rev-vdW-DF2 predicts that the reaction MoH2Cp2* → MoH2(cyclo[CCHCHCHCH])(Cp)* + H* on Mo(110) precovered with 11.4 NH per nm² (1.75 nm² of surface per periodic cell) (remark: this method missed its lab check on clean surfaces' barriers; it may split as it lands; the layer rearranges into a higher form than its reference, and a lower one may exist; the barrier may be too low, as DFT didn't follow the whole path) has a forward activation barrier from the adsorbed reactant of 1.54 eV.

RPBE//rev-vdW-DF2 predicts that the reaction CH3CH2CH2C* → CH2CH2CH2C* + H* on Ru(0001) has a forward activation barrier from the adsorbed reactant of 0.90 eV.